DFT results

## Cu2InGaTe2Se2 in C2, #5, substitutional Pr impurity at the In site, at the chemical potential limit most favorable to the defect
r2SCAN+rVV10 with HSE06 band edges results
E_form at the VBM (q = 0): 1.50 eV
E_form at the VBM (q = -1): 2.94 eV
E_form at the VBM (q = -2): 3.96 eV

## TiCl3 in C2/c, monoclinic
r2SCAN+U+rVV10 results
E_hull: 0.0 meV/atom
volumetric mass density: 2.66 g cm⁻³
experimental value: TiCl3 (phase not stated): density 2.6 g/cm³